[PBEsol on r2SCAN geometries] trigonal Ta₂C (space group P3̄m1), rhodium diffusion via vacancies, substitutional on the Ta site, paired with a Ta vacancy, chemical potentials limited by the elemental phases or spontaneous vacancy formation, competing compounds neglected (remark: the same calculation in r2SCAN missed its lab check; diffusion in real samples may be far faster): activation energy of diffusion with equilibrium vacancies (Ta-rich) = 8.36 eV, activation energy of diffusion with equilibrium vacancies (C-rich) = 7.36 eV
[optB86b-vdW on r2SCAN geometries] tetragonal Nb₄N₃ (space group I4/mmm), lanthanum diffusion via vacancies, substitutional on the Nb site, paired with a Nb vacancy, chemical potentials limited by the elemental phases or spontaneous vacancy formation, competing compounds neglected (remark: the same calculation in r2SCAN missed its lab check; diffusion in real samples may be far faster): activation energy of diffusion with equilibrium vacancies (Nb-rich) = 5.16 eV, activation energy of diffusion with equilibrium vacancies (N-rich) = 3.15 eV
[PBEsol on r2SCAN geometries] orthorhombic IrSi (space group Pnma), platinum diffusion via vacancies, Ir-substitutional, in a pair with V_Ir, axes chosen so that c > a > b, rich limits at Δμi = 0 or zero vacancy formation energy, whichever is reached first, without other compounds (remark: the same calculation in r2SCAN missed its lab check; an upper bound; diffusion in real samples may be far faster): activation energy of diffusion with equilibrium vacancies (Ir-rich) = 4.92 eV, activation energy of diffusion with equilibrium vacancies (Si-rich) = 3.47 eV
[PBEsol on r2SCAN geometries] hexagonal NbSi₂ (space group P6₂22), lithium diffusion via vacancies, substitutional on the Si site, paired with a Si vacancy, chemical potentials limited by the elemental phases or spontaneous vacancy formation, competing compounds neglected (remark: the same calculation in r2SCAN missed its lab check; diffusion in real samples may be far faster): activation energy of diffusion with equilibrium vacancies (Nb-rich) = 2.54 eV, activation energy of diffusion with equilibrium vacancies (Si-rich) = 3.53 eV
[r²SCAN] Mo3Si (space group Pm-3n), In migration by the vacancy mechanism, on Mo's site, paired with a vacancy of Mo, rich limits set by the pure elements or spontaneous vacancies, ignoring other compounds (remark: this method missed its lab check; an upper bound; diffusion in real samples may be far faster): activation energy of diffusion with equilibrium vacancies (Mo-rich) = 4.13 eV, activation energy of diffusion with equilibrium vacancies (Si-rich) = 3.69 eV
[r²SCAN] cubic HfC (space group Fm3̄m), antimony diffusion via vacancies, substitutional on the Hf site, paired with a Hf vacancy, chemical potentials limited by the elemental phases or spontaneous vacancy formation, competing compounds neglected (remark: this method missed its lab check; a lower path may be missing; diffusion in real samples may be far faster): activation energy of diffusion with equilibrium vacancies (Hf-rich) = 11.68 eV, activation energy of diffusion with equilibrium vacancies (C-rich) = 10.23 eV
[r²SCAN] cubic RuTi (space group Pm3̄m), lithium diffusion via vacancies, substitutional on the Ru site, paired with a Ru vacancy, chemical potentials limited by the elemental phases or spontaneous vacancy formation, competing compounds neglected (remark: this method missed its lab check; an upper bound; diffusion in real samples may be far faster): activation energy of diffusion with equilibrium vacancies (Ru-rich) = 7.08 eV, activation energy of diffusion with equilibrium vacancies (Ti-rich) = 5.38 eV
[optB86b-vdW on r2SCAN geometries] Ta2N (space group P-31m), Os migration by the vacancy mechanism, on Ta's site, paired with a vacancy of Ta, rich limits set by the pure elements or spontaneous vacancies, ignoring other compounds (remark: the same calculation in r2SCAN missed its lab check; diffusion in real samples may be far faster): activation energy of diffusion with equilibrium vacancies (Ta-rich) = 5.41 eV, activation energy of diffusion with equilibrium vacancies (N-rich) = 3.86 eV
[optB86b-vdW on r2SCAN geometries] cubic TiC (space group Fm3̄m), sodium diffusion via vacancies, substitutional on the Ti site, paired with a Ti vacancy, chemical potentials limited by the elemental phases or spontaneous vacancy formation, competing compounds neglected (remark: the same calculation in r2SCAN missed its lab check; a lower path may be missing; diffusion in real samples may be far faster): activation energy of diffusion with equilibrium vacancies (Ti-rich) = 7.67 eV, activation energy of diffusion with equilibrium vacancies (C-rich) = 6.81 eV
[RPBE on r2SCAN geometries] hexagonal Ru (space group P6₃/mmc), yttrium diffusion via vacancies, occupying the Ru lattice site, associated with a missing Ru atom (remark: the same calculation in r2SCAN missed its lab check on differences between solutes): activation energy of diffusion with equilibrium vacancies = 3.93 eV, activation energy of diffusion at a fixed vacancy concentration = 1.28 eV
[RPBE on r2SCAN geometries] OsAl (space group Pm-3m), Co migration by the vacancy mechanism, on Os's site, paired with a vacancy of Os, rich limits set by the pure elements or spontaneous vacancies, ignoring other compounds (remark: the same calculation in r2SCAN missed its lab check; an upper bound; diffusion in real samples may be far faster): activation energy of diffusion with equilibrium vacancies (Os-rich) = 3.93 eV, activation energy of diffusion with equilibrium vacancies (Al-rich) = 3.21 eV
[r²SCAN] cubic AuAl₂ (space group Fm3̄m), iron diffusion via vacancies, substitutional on the Al site, paired with an Al vacancy, chemical potentials limited by the elemental phases or spontaneous vacancy formation, competing compounds neglected (remark: this method missed its lab check; a lower path may be missing; diffusion in real samples may be far faster): activation energy of diffusion with equilibrium vacancies (Au-rich) = 2.13 eV, activation energy of diffusion with equilibrium vacancies (Al-rich) = 2.86 eV